Calculated properties

[PBEsol] half-Heusler AuMgSn: electron-phonon coupling constant λ = 0.298, mean free path of electrons at 300 K = 17.14 nm
[r2SCAN] Ti2TaGe (Fm-3m), on the lattice of Ti2TaSn: electron-phonon coupling constant λ = 0.533, mean free path of electrons at 300 K = 2.727 nm
[r2SCAN] Ba3La (Fm-3m): electron-phonon coupling constant λ = 0.329, mean free path of electrons at 300 K = 5.644 nm
[r2SCAN] OScY3 (Pm-3m): electron-phonon coupling constant λ = 0.841, mean free path of electrons at 300 K = 1.666 nm
[r2SCAN] Cu2VW (Cmmm): electron-phonon coupling constant λ = 0.864, mean free path of electrons at 300 K = 2.973 nm
[r2SCAN] Al5CoPt (Cm), in the CoNiAl5 lattice: electron-phonon coupling constant λ = 0.276, mean free path of electrons at 300 K = 13.19 nm
[PBEsol] V2Al (Fmmm): electron-phonon coupling constant λ = 0.571, mean free path of electrons at 300 K = 4.159 nm
[PBEsol] Pd (Fm-3m), +1.6% biaxial (110) strain at constant perpendicular cell length: electron-phonon coupling constant λ = 0.353, mean free path of electrons at 300 K = 6.961 nm
[r2SCAN] Hf2Ge (I4/mcm), +1.5% uniaxial strain along [100]: electron-phonon coupling constant λ = 0.313, mean free path of electrons at 300 K = 9.537 nm
[r2SCAN] Al2Au2MgNiZr3 (Amm2): electron-phonon coupling constant λ = 0.483, mean free path of electrons at 300 K = 3.104 nm
[r2SCAN] GaGeLaZn2 (Imm2): electron-phonon coupling constant λ = 0.369, mean free path of electrons at 300 K = 8.108 nm
[PBEsol] BaO3Ta (Pm-3m): electron-phonon coupling constant λ = 0.216, mean free path of electrons at 300 K = 17.19 nm
[r2SCAN] AuCuY2 (Amm2): electron-phonon coupling constant λ = 0.432, mean free path of electrons at 300 K = 4.895 nm
[r2SCAN] TiMoZnAl (Pmmm), on the lattice of TiMoAuAl: electron-phonon coupling constant λ = 0.336, mean free path of electrons at 300 K = 8.010 nm
[r2SCAN] MoNi2 (Cmcm): electron-phonon coupling constant λ = 0.211, mean free path of electrons at 300 K = 9.111 nm
[PBEsol] InV5 (Cmmm), in the V5Al lattice: electron-phonon coupling constant λ = 0.461, mean free path of electrons at 300 K = 3.367 nm